C14H20Br3IN2 (C2/c, monoclinic), neutral Br vacancy, 8f (0.19, 0.43, 0.39), under bromine-rich growth conditions
functional: r2SCAN+rVV10
defect formation energy: 1.2 eV

Co7NiSi16 (cobalt nickel silicide) (Fm-3m, cubic), neutral Si vacancy, 32f (0.12, 0.12, 0.12), under silicon-rich growth conditions
functional: r2SCAN
defect formation energy: 2.4 eV

Ag3In(PO4)2 (C2/m, monoclinic), neutral Ag vacancy, Wyckoff 4i, x = 0.34, y = 0, z = 0.83, silver-rich growth
functional: r2SCAN
remark: Another defect let the crystal relax to a form that is 3 meV per atom lower, so the crystal is unstable at 0 K
defect formation energy: 0.8 eV

NiPd2Pt2 (I4/mmm), neutral Pt vacancy, Pt-rich
functional: r2SCAN
defect formation energy: 1.7 eV

Ba2S3 (barium sulfide) (I4_1md, tetragonal), neutral S vacancy, S-rich growth, Wyckoff site 8b at x = 0, y = 0.32, z = 0.84
functional: r2SCAN+rVV10
defect formation energy: 0.9 eV

SiAsTe3 (R-3, rhombohedral), neutral Si vacancy, silicon chemical potential at its upper limit
functional: r2SCAN+rVV10
defect formation energy: 0.6 eV

YBiO3 (yttrium bismuth oxide) (Pnma, orthorhombic), neutral Y vacancy, yttrium chemical potential at its upper limit
functional: r2SCAN
defect formation energy: 11.4 eV

LaAsTe (Pnma, orthorhombic), neutral La vacancy, lanthanum chemical potential at its upper limit
functional: r2SCAN+rVV10
defect formation energy: 6.5 eV

wurtzite-derived Mg2PN3, neutral P vacancy, phosphorus chemical potential at its upper limit
functional: r2SCAN
defect formation energy: 9.4 eV

LaIrIn (P-62m), neutral Ir vacancy, site 2d at 1/3 2/3 0.5, Ir-rich
functional: r2SCAN
defect formation energy: 1.1 eV

Sr3Cu2Cd2As4 (strontium copper cadmium arsenide) (P-3m1, trigonal), neutral Cd vacancy, cadmium chemical potential at its upper limit
functional: r2SCAN
defect formation energy: 0.7 eV

CsCu2Br3 (cesium copper bromide) (Cmcm, orthorhombic), neutral Cs vacancy, cesium chemical potential at its upper limit
functional: r2SCAN+rVV10
defect formation energy: 3.8 eV

gillespite-type CaCrSi4O10, neutral O vacancy, 8f (0.54, 0.46, 0.25), under oxygen-rich growth conditions
functional: r2SCAN+U
defect formation energy: 5.7 eV

α-trizinc divanadate, neutral vanadium vacancy, vanadium chemical potential at its upper limit
functional: r2SCAN
defect formation energy: 11.9 eV

Sc6AsS5 (C2/m, monoclinic), neutral As vacancy, arsenic chemical potential at its upper limit
functional: r2SCAN
defect formation energy: 3.4 eV

SrZrO3 (Pnma), neutral Zr vacancy, Zr-rich
functional: r2SCAN
defect formation energy: 16.1 eV

W3Si4 (tungsten silicide) (I4/mmm, tetragonal), neutral W vacancy, 4e (0, 0, 0.29), W-rich environment
functional: r2SCAN
defect formation energy: 3.4 eV

La-Al compound LaAl4 (I4/mmm, tetragonal), neutral Al vacancy, 4e (0, 0, 0.38), Al-rich environment
functional: r2SCAN
defect formation energy: 0.4 eV

LaCuOSe (P4/nmm), neutral Se vacancy, Se-rich
functional: r2SCAN
defect formation energy: 2.9 eV

InMoO4 (Cmmm), neutral In vacancy, In-rich
functional: r2SCAN+U
defect formation energy: 4.7 eV

Nb3Zn3N (Fd-3m), neutral Nb vacancy, Nb-rich
functional: r2SCAN
defect formation energy: 2.8 eV

zirconium silicon telluride (P4/nmm, tetragonal), neutral Zr vacancy, zirconium chemical potential at its upper limit
functional: r2SCAN+rVV10
defect formation energy: 5.0 eV

ordered TiGe0.5Si1.5 (C222_1, orthorhombic), neutral Ti vacancy, 4a site (0.25, 0, 0), Ti-rich conditions
functional: r2SCAN
defect formation energy: 3.8 eV

tungsten sulfide selenide (P-3m1, trigonal), neutral Se vacancy, selenium chemical potential at its upper limit
functional: r2SCAN+rVV10
defect formation energy: 2.8 eV